Simulation summary

Q: What does r²SCAN give for an additional H atom in a-Ti$_{35}$Al$_{15}$N$_{50}$ (in the deepest energy well of each simulation box, averaged over boxes) (remark: a learned potential made the glass)?
A: The distance from H to the nearest host atom is 1.81 Å and the coordination number of H is 3.3.

Task: estimate the ωB97M-V//ωB97X-D3(BJ) result for the gas-phase dissociation Ag(O2CH)⁺ → Ag + O2CH⁺ (rearranged) (remark: not checked against measurements).
Answer: 0 K dissociation energy 1.38 eV